Computed values

formula & symmetry & method & surface energy [J/m²] \\
\hline
Ti$_6$TaRh$_5$(106) surface & P4/mmm, tetragonal & r²SCAN & 1.94 \\
CaIrSn$_2$(170) surface & Cmcm, orthorhombic & r²SCAN & 0.87 \\
Ta$_3$Nb$_3$Sn$_2$(0001) surface & R32, rhombohedral & r²SCAN & 2.10 \\
Fe$_2$Sc$_2$Te$_5$(021) surface & Cmc2$_1$, orthorhombic & r²SCAN & 0.24 \\